{"compound": "PdPtTi2", "space_group": "No. 6", "method": "EAM (force field)", "remark": "doubtful", "K_0 [GPa]": 152}
{"compound": "FeCu", "space_group": "No. 123", "method": "GGA-PBEsol", "K_0 [GPa]": 170}
{"compound": "RhGe2", "space_group": "Fm-3m", "method": "DFT-LDA", "K_0 [GPa]": 149}
{"compound": "KBaAs", "space_group": "No. 189", "method": "GGA-PBEsol", "K_0 [GPa]": 27}
{"compound": "CrNi7", "space_group": "P4/mmm", "method": "MEAM (force field)", "K_0 [GPa]": 186}
{"compound": "Ag2Zn3In3", "space_group": "No. 155", "system": "on the lattice of Ag2Zn3Al3", "method": "PET-OMat-S (machine-learned potential)", "K_0 [GPa]": 145}
{"compound": "Na3RuF7", "space_group": "No. 8", "method": "SevenNet-l3i5 (machine-learned potential)", "K_0 [GPa]": 28}
{"compound": "TaMnAl2", "space_group": "No. 123", "method": "PET-OMat-S (machine-learned potential)", "K_0 [GPa]": 135}
{"compound": "Ag5Al2", "space_group": "C2/c", "method": "PET-OMAD-S (machine-learned potential)", "K_0 [GPa]": 109}
{"compound": "TlIF6", "space_group": "No. 166", "method": "PET-MAD-S 1.6 (machine-learned potential)", "K_0 [GPa]": 18}
{"compound": "Sc2In2GaN5", "space_group": "No. 166", "method": "HSE", "K_0 [GPa]": 211}
{"compound": "Sc2RhCu", "space_group": "Fm-3m", "method": "HSE", "K_0 [GPa]": 117}